DFT results

a-InGaZnO (In:Ga:Zn = 1:4:1), O atom (bonded to 1 In, 1 Ga and 2 Zn; 3.33 Å from the defect) at an O vacancy (charge 0; the missing O was bonded to 1 In and 1 Ga; nearest metals Ga at 1.6 Å, In at 1.7 Å, Ga at 2.8 Å, Zn at 3.0 Å and Ga at 3.7 Å) | DFT (r2SCAN) (remark: such values missed their lab check; a learned potential made the glass) | NQCC C_Q for ¹⁷O: -2.67 MHz | asymmetry parameter η of the electric field gradient tensor: 0.47
amorphous In-Ga-Zn oxide (In:Ga:Zn = 4:1:1), In atom (with a share of the trapped electrons; neighbours O at 2.04, 2.14, 2.17 and 2.21 Å; nearest metal In at 3.14 Å; 1.96 Å from the defect) at an O vacancy (charge 0; the missing O was bonded to 4 In; nearest metals In at 1.6 Å, In at 2.0 Å, In at 2.2 Å, In at 2.6 Å and Ga at 3.7 Å) | LAK on r2SCAN geometries (remark: such values missed their lab check, which had only other elements; a learned potential made the glass; it may ionize in a larger cell) | indium-115 quadrupolar coupling C_Q: -280 MHz | asymmetry parameter η of the electric field gradient tensor: 0.10